Within r²SCAN, Re$_{Mo}$ in Mo$_{2}$N (I4$_{1}$/amd) is found to have a net Bader charge of rhenium of 0.35 e, an atomic magnetic moment of rhenium of 0 μ_B, a defect relaxation volume of 0.1 Å3, a closest Re-N contact of 2.06 angstrom and a closest Re-Mo contact of 2.65 angstrom.
Within r²SCAN, rhenium diffusing interstitially in N$_{2}$TaTi (I4$_{1}$/amd) (an ordered alloy) is found to have a net atomic charge of Re from Bader analysis, lowest-energy state of 0.00 e, a m_Re, lowest-energy state of 0 μ_B, a relaxation volume in the lowest-energy state of 24.7 Å3, a minimum Re-N distance in the ground state of 2.01 angstrom, a minimum Re-Ti distance in the ground state of 2.24 angstrom and a minimum Re-Ta distance in the ground state of 2.54 angstrom.
Re$_{i}$ in NTi (Fm$\bar{3}$m) was studied in r²SCAN, where its net Bader charge of rhenium equals 0.48 e, its atomic magnetic moment of rhenium equals 0 μ_B, its defect relaxation volume equals 25.9 Å3, its closest Re-N contact equals 1.94 angstrom and its closest Re-Ti contact equals 2.14 angstrom.
Within r²SCAN, rhenium diffusion by exchange with a vacancy in RuSi (Pm$\bar{3}$m) (on Ru's site, paired with a vacancy of Ru) is found to have a net atomic charge of Re from Bader analysis, lowest-energy state of -0.79 e, a m_Re, lowest-energy state of 0 μ_B, a relaxation volume in the lowest-energy state of -4.8 Å3, a minimum Re-Si distance in the ground state of 2.51 angstrom and a minimum Re-Ru distance in the ground state of 2.95 angstrom.
Re_W in a-W$_{64}$B$_{20}$N$_{16}$ (mean over sites) was studied in r²SCAN (remark: a learned potential made the glass), where its Re Bader charge equals 0.01 e, its Re Bader volume equals 15.4 Å3, its on-site magnetic moment of Re equals 0 μ_B and its nearest-neighbor distance of Re equals 2.10 angstrom.